First-principles data

HSE06+TS (on r2SCAN+rVV10's structures) predicts that TcI3 (Pmmn) (scheme: MBD-FI, parts: chains) has an interchain binding energy (HSE06+TS) of 211 meV/Å.